1. a-GaZnO (Ga:Zn = 1:5), Zn atom (neighbours O at 1.93, 1.97 and 2.03 Å; nearest metal Zn at 2.80 Å; 1.5 Å from the defect) with the most spin in its sphere at an O vacancy (charge +1; the missing O was bonded to 4 Zn; nearest metals Zn at 1.5 Å, Zn at 2.0 Å, Zn at 2.0 Å, Zn at 2.9 Å and Zn at 3.5 Å): r2SCAN (remark: a learned potential made the glass; this form is never the stable one in HSE06) s contribution to the local spin moment in the PAW sphere 0.031 electrons, p spin population ρp inside the atom's PAW sphere 0.044 electrons, net spin of d character in the atom's projector augmented-wave sphere 0.015 electrons
2. amorphous InGaZnO4, O atom (neighbours Zn at 2.07 Å (which has 4 O), In at 2.10 Å (5 O), In at 2.18 Å (5 O), In at 2.32 Å (4 O); 2.56 Å from the defect) at an O vacancy (charge +1; the missing O was bonded to 2 In, 1 Ga and 1 Zn; nearest metals Zn at 2.2 Å, In at 2.3 Å, In at 2.3 Å, Ga at 2.5 Å and Zn at 3.3 Å): LAK on r²SCAN geometries (remark: a learned potential made the glass; the structure isn't a minimum in HSE06; it may ionize in a larger cell; this form is never the stable one in HSE06) s contribution to the local spin moment in the PAW sphere 0.010 electrons, p spin population ρp inside the atom's PAW sphere 0.058 electrons
3. a-GaZnO (Ga:Zn = 1:2), O atom (neighbours Ga at 1.78 Å (which has 3 O), Zn at 1.93 Å (4 O), Zn at 1.99 Å (4 O); 2.95 Å from the defect) at an O vacancy (charge +1; the missing O was bonded to 2 Ga and 1 Zn; nearest metals Ga at 1.7 Å, Ga at 1.7 Å, Zn at 2.2 Å, Zn at 2.7 Å and Zn at 3.6 Å): HSE06 on r²SCAN geometries (remark: a learned potential made the glass; this form is never the stable one in HSE06) s contribution to the local spin moment in the PAW sphere 0.003 electrons, p spin population ρp inside the atom's PAW sphere 0.056 electrons
4. a-Ga₂O₃, Ga atom (neighbours O at 1.88, 1.89, 1.94, 1.95 and 1.99 Å; nearest metal Ga at 2.90 Å; 2.34 Å from the defect) at interstitial H (charge 0; as H on metal; nearest metals Ga at 1.8 Å, Ga at 2.3 Å, Ga at 2.7 Å, Ga at 3.0 Å and Ga at 3.0 Å): r2SCAN (remark: a learned potential made the glass; this form is never the stable one in HSE06) s contribution to the local spin moment in the PAW sphere -0.002 electrons, p spin population ρp inside the atom's PAW sphere 0.000 electrons, net spin of d character in the atom's projector augmented-wave sphere 0.004 electrons
5. non-crystalline In–Ga–Zn oxide with [In]:[Ga]:[Zn] = 1:2:1, O atom (neighbours Zn at 2.05 Å (which has 4 O), Zn at 2.07 Å (4 O), In at 2.15 Å (4 O), In at 2.17 Å (5 O); 2.92 Å from the defect) at an O vacancy (charge +1; the missing O was bonded to 3 In and 1 Ga; nearest metals In at 2.4 Å, In at 2.4 Å, In at 2.6 Å, Ga at 2.9 Å and Zn at 3.1 Å): LAK on r²SCAN geometries (remark: a learned potential made the glass; it may ionize in a larger cell; this form is never the stable one in HSE06) s contribution to the local spin moment in the PAW sphere 0.011 electrons, p spin population ρp inside the atom's PAW sphere 0.075 electrons
6. non-crystalline In–Ga–Zn oxide with [In]:[Ga]:[Zn] = 1:1:2, H atom (neighbours Zn at 1.67 Å (which has 4 O), In at 2.19 Å (5 O); nearest O at 2.17 and 2.40 Å) with the most spin in its sphere at interstitial H (charge 0; as H on metal; nearest metals Zn at 1.7 Å, In at 2.2 Å, Zn at 2.4 Å, Zn at 2.6 Å and Zn at 3.2 Å): HSE06 on r²SCAN geometries (remark: a learned potential made the glass; the structure isn't a minimum in HSE06; this form is never the stable one in HSE06) s contribution to the local spin moment in the PAW sphere 0.219 electrons
7. non-crystalline In–Ga–Zn oxide with [In]:[Ga]:[Zn] = 1:4:1, O atom (neighbours Ga at 1.84 Å (which has 4 O), Ga at 1.86 Å (4 O), Zn at 2.08 Å (5 O); 2.91 Å from the defect) at an O vacancy (charge +1; the missing O was bonded to 3 Ga and 1 Zn; nearest metals Ga at 1.7 Å, Ga at 2.0 Å, Ga at 2.4 Å, Zn at 2.6 Å and Ga at 3.6 Å): HSE06 on r²SCAN geometries (remark: a learned potential made the glass; this form is never the stable one in HSE06) s contribution to the local spin moment in the PAW sphere 0.003 electrons, p spin population ρp inside the atom's PAW sphere 0.049 electrons
8. non-crystalline In–Ga–Zn oxide with [In]:[Ga]:[Zn] = 1:3:6, O atom (neighbours Ga at 1.87 Å (which has 4 O), Ga at 1.90 Å (4 O), Zn at 2.05 Å (4 O), Zn at 2.19 Å (4 O); H at 2.22 Å; 2.22 Å from the defect) at interstitial H (charge 0; as H on metal; nearest metals Zn at 1.8 Å, Zn at 1.8 Å, Ga at 2.4 Å, Ga at 2.7 Å and Zn at 3.0 Å): LAK on r²SCAN geometries (remark: a learned potential made the glass; the structure isn't a minimum in HSE06; this form is never the stable one in HSE06) s contribution to the local spin moment in the PAW sphere 0.005 electrons, p spin population ρp inside the atom's PAW sphere 0.065 electrons